NiVO4 (space group P2/c), on the lattice of FeVO4 by PBEsol -> electronic density of states near the Fermi level (within about 0.4 eV) 0.473 states/eV per atom, spin polarization near the Fermi level 37.40 %, max. atomic spin moment m_s 0.714 μB